Simulation summary

Task: estimate the r²SCAN+rVV10 result for SrSiN2 [P2_1/c].
Answer: bulk modulus B 114 GPa

Task: estimate the r²SCAN+rVV10 result for Cs2PdAs2 [Cmcm].
Answer: bulk modulus B 23 GPa

Task: estimate the r²SCAN+rVV10 result for Ba2Rh3Sn [R-3m].
Answer: bulk modulus B 93 GPa

Task: estimate the r²SCAN+U result for SrCo2(AsO4)2 [P-3].
Answer: bulk modulus B 80 GPa